{"compound": "LaRh3", "space_group": "P63/mmc", "method": "r2SCAN", "width of the energy range where the principal components of Re ε differ in sign [eV]": 0.00, "mean imaginary part of the interband dielectric function from 800 to 2500 nm": 51}
{"compound": "MgGa5Al", "space_group": "P4/mmm", "method": "r2SCAN", "width of the energy range where the principal components of Re ε differ in sign [eV]": 0.00, "mean imaginary part of the interband dielectric function from 800 to 2500 nm": 67}